compound  case  theory  remark  Hf 4f7/2 BE shift from the substrate signal [eV]
hydroxylated monoclinic HfO2(-111), with 2.3 terminal OH and 2.3 bridging OH per nm²  surface Hf atom (bonded to 6 O, and to I of the adsorbate; 1.6 Å below the adsorbate-free surface's top heavy atom; one of 3 alike) beside intact adsorbed TiI4, coverage 0.76 per nm²  PBEsol ΔSCF on r2SCAN+rVV10 geometries  its lab check passed, but had no case like this; a bond of the surface opens; less sure for a transition metal in a compound  0.12